Simulation summary

DFT (PBE) gives a neutral B interstitial (Bᵢ) in LiPt₆Pd (space group P4/mmm) (32 atoms per supercell) an electronic density of states near the Fermi level (within about 0.4 eV) of 0.990 states/eV per atom.